Simulation summary

NaNiF5 [C2/c] | r2SCAN meta-GGA | formation enthalpy -2.07 eV/atom
orthorhombic Li₂TiMoO₆ [Pnn2, orthorhombic] | r²SCAN+rVV10 | formation enthalpy -2.58 eV/atom
LaCo4B4 [P42/n] | r2SCAN meta-GGA | formation enthalpy -0.36 eV/atom
tetragonal Ba₃ClF₅ [P4/mmm, tetragonal] | r2SCAN meta-GGA | formation enthalpy -3.87 eV/atom
IF5 [I4mm] | vdW-DF-cx | formation enthalpy -1.64 eV/atom
RbKGe2O3 [R-3m] | r2SCAN meta-GGA | formation enthalpy -1.58 eV/atom
tetragonal Th₂Pd [I4/mcm, tetragonal] | DFT (PBE) | formation enthalpy -0.51 eV/atom
matlockite-type SrClF [P4/nmm] | r²SCAN+rVV10 | formation enthalpy -3.68 eV/atom
orthorhombic Cs₂PdAs₂ [Cmcm, orthorhombic] | r²SCAN+rVV10 | formation enthalpy -0.66 eV/atom
NaNbB2O6 [P21] | r2SCAN meta-GGA | formation enthalpy -2.65 eV/atom
Ba2MgGe2 [Cmcm] | r2SCAN meta-GGA | formation enthalpy -0.66 eV/atom
tetragonal LiScO₂ [I4₁/amd, tetragonal] | rev-vdW-DF2 | formation enthalpy -3.18 eV/atom